Simulation summary

Formula	Case	Functional	Remark	Result
atomic Cl adsorbed on fluorinated bixbyite In2O3(111), with 10.1 F per nm²	coverage 0.56 per nm²	rev-vdW-DF2//r2SCAN+rVV10	not checked against measurements; distant slab atoms move, so it may depend on the cell's size; one of several forms of this termination	Ead (negative values indicate attraction to the surface) -0.80 eV; binding energy relative to ½ Cl₂ (negative = more stable than ½ Cl₂) 0.61 eV
reaction Rh(CH2CHCH2)(CO)2(g) + 1/2 H2(g) → Rh(s) + CH3CHCH2(g) + 2 CO(g)	-	rev-vdW-DF2	this method missed its lab check, putting depositions too far uphill	ΔEel for the reaction 0.66 eV; ΔrG at 200 °C, pi = 1 bar for every gas -0.41 eV; ΔrG at 300 °C, pi = 1 bar for every gas -0.63 eV; ΔrG at 400 °C, pi = 1 bar for every gas -0.84 eV